- regular Si-Si bond with added O near the interface of nitrided SiO2 on Si(001), distance from interface 1 into the Si: 1.2 Å: HISS (remark: one site in one model; shallow levels aren't counted) most stable charge state over the full Si bandgap 0.00 e
- amorphous multicomponent oxide with In, Ga and Zn cations in a mole ratio of 2:1:2, Ga atom (neighbours O at 1.85, 1.85 and 1.87 Å; nearest metal Zn at 2.89 Å; 1.87 Å from the defect) with the most spin in its sphere at an O vacancy (charge +1; the missing O was bonded to 1 In, 1 Ga and 1 Zn; nearest metals Ga at 1.9 Å, Zn at 2.1 Å, Zn at 2.6 Å, In at 3.0 Å and Ga at 3.7 Å): r2SCAN (remark: not checked against measurements; a learned potential made the glass; this method's Ga and In couplings were 30 to 70% too small in two measured radicals; the isotropic part lacks core polarization; this form is never the stable one in HSE06) A_iso(⁶⁹Ga) 1576 MHz, smallest-magnitude principal component of the ⁶⁹Ga HFC tensor 1504 MHz, ⁶⁹Ga hyperfine tensor eigenvalue of second-largest magnitude 1508 MHz, largest-magnitude principal component of the gallium-69 hyperfine interaction 1715 MHz
- amorphous In-Ga-Zn oxide (In:Ga:Zn = 1:4:1), O atom (bonded to 2 In and 1 Zn at 1.97 to 2.15 Å), defect-free, quenched sample 1: HSE06 on r²SCAN geometries (remark: such values missed their lab check; a learned potential made the glass; the sign means little, as η is near 1) NQCC C_Q for ¹⁷O -4.16 MHz
- amorphous InGaZnO4 of low density (4.75 g/cm³), Ga atom (neighbours O at 1.82, 1.83 and 1.84 Å; H at 1.67 Å; nearest metal Ga at 3.18 Å; 1.67 Å from the defect) at an O vacancy holding one H (charge +1; as H on metal; the missing O was bonded to 2 In and 1 Ga; nearest metals Ga at 1.9 Å, In at 2.1 Å, In at 2.5 Å, Ga at 3.3 Å and In at 3.7 Å): r²SCAN ΔSCF (remark: not checked against measurements; a learned potential made the glass; without the cell's charged background, about 0.2 eV higher per unit of positive charge) Ga 2p core-level shift (CLS) from the mean Ga binding energy in the pristine film 0.50 eV
- gas-phase ion-pair dissociation e⁻ + SOCl2 → SCl2⁺ + O⁻ + e⁻: B2GP-PLYP-D3(BJ)//ωB97X-D3(BJ) (remark: not checked against measurements) thermodynamic energy threshold E_thr at 0 K 12.33 eV
- atomic F adsorbed on Si-terminated C54-TiSi2(111): detailed balance with unit sticking on r²SCAN+rVV10//rev-vdW-DF2 (remark: the same calculation in rev-vdW-DF2 missed its lab check on binding energies) log10 of the rate constant for desorption in s⁻¹ at 200 °C -36.7, log10 of the rate constant for desorption in s⁻¹ at 300 °C -27.8, log10 of the rate constant for desorption in s⁻¹ at 400 °C -21.6
- the reaction RuO(OH)* → RuO* + OH* on Ru(0001): rev-vdW-DF2 (remark: this method missed its lab check) activation energy (Ea) relative to the adsorbed reactant state 0.72 eV
- Al_ad on Al/Sc-terminated L1_2-Al3Sc(211), ideal bulk truncation, energetically most favorable termination: RPBE (remark: the same calculation in r2SCAN missed its lab check on pure metals' adatoms) energy barrier to migration parallel to [01-1] 0.70 eV, Ea of diffusion ∥ [01-1], formation energy included, stoichiometric crystal at 300 °C 0.89 eV, activation energy for migration across [01-1] 1.31 eV, effective diffusion barrier across [01-1], formation energy plus migration barrier, stoichiometric crystal at 300 °C 1.50 eV, ΔE_mig (⊥ [01-1], relative to lowest metastable state on path) 1.11 eV
- gas-phase ion-pair formation e⁻ + Fe(CO)3(CNMe) → Fe(CO)2(CNMe)⁻ + CO⁺ + e⁻, CNMe: methyl isocyanide: ωB97M-V//ωB97X-D3(BJ) (remark: not checked against measurements; the double hybrid and the other functionals disagree; a ground state's spin is unsure; spin-contaminated) thermodynamic energy threshold E_thr at 0 K 14.51 eV
- clean Mo(110) surface, reaction [C2H5O]* + HfCl4 → Cl* + [C2H5O]HfCl3 at a full inhibitor layer of ethanol (bound by EtOH → C2H5O* + ½ H2; 5.9 per nm²), less one molecule per cell,, surface cell area 1.54 nm², p = 10 Pa: transition-state theory on rev-vdW-DF2//r²SCAN+rVV10 (remark: not checked against measurements; from a constrained structure, not a true saddle; its electronic state is in doubt; the reference layer relaxed to a lower form; the top may be a constrained point on the way into the layer; with estimated vibrations) log10 of the net rate per site in s⁻¹ at 150 °C, ignoring competing reactions -6.9, log10 of the net rate per site in s⁻¹ at 250 °C, ignoring competing reactions -5.6, log10 of the net rate per site in s⁻¹ at 350 °C, ignoring competing reactions -4.6
- wolfram (space group Im-3m), interstitial carbon, minimum-energy position, CN = 6 (C–W), via dissociation of CH4 into dissolved C and free H2: r²SCAN+rVV10 on rescaled r²SCAN geometries (remark: the same calculation in r2SCAN missed its lab check on heats of solution) energy of solution ΔE_sol (ZPE not included) 3.28 eV, dissolution energy with r2SCAN zero-point correction 2.74 eV
- α-cristobalite SiO2(101) surface with 4.9 NH2/nm², band of the symmetric N-H stretch of weakly hydrogen-bonded NH2 bonded to Si (the lower in wavenumber of 2 such; one mode per cell) at the reacting site before the step N-H* + Hf(NEtMe)4 → N-Hf(NEtMe)3* + HNEtMe, cell area 1.6 nm²: PBEsol (remark: not checked against measurements; one of several forms of this termination) IIR per cell (E ⊥ surface) 3.4 km/mol